W substituting for Cu at the coincidence interface of Al-terminated θ-CuAl2(001) with N-terminated WC-type TaN(0001), one solute atom per 1.08 nm², matched at 3:15 surface cells, rotated by 15°, TaN strained by 0.1% and -3.7% by DFT (PBEsol) (remark: not checked against measurements; an idealized interface, with no sites tried inside the TaN) → min E_seg vs. substitutional solute in bulk CuAl2 (E_seg < 0: segregation favored) -1.10 eV